We ran r2SCAN on In2Se (space group P-3m1) (-1% biaxial strain in the (11-20) plane) and found that its lowest zone-center optical phonon frequency (negative if imaginary) is 77.65 cm⁻¹.